DFT results

Crystal & Symmetry & Case & Functional & Result \\
\hline
monoclinic ordered MoS$_{1.5}$Se$_{0.5}$ & P2$_{1}$/m, monoclinic & two-dimensional crystal, 1 monolayer & optB88-vdW & directional harmonic mean hole mass ⟨1/m$_{h}$*⟩⁻¹ 2.894 m_0 \\
monoclinic In$_{2}$Ga$_{3}$AlAsP$_{5}$ & Cm, monoclinic & - & GGA-PBEsol & directional harmonic mean hole mass ⟨1/m$_{h}$*⟩⁻¹ 0.222 m_0; energy of mixing ΔE$_{mix}$ (reference states: In$_{2}$Ga$_{3}$AlP$_{6}$ and In$_{2}$Ga$_{3}$AlAs$_{6}$, both in space group Cm) 7.169 meV/atom \\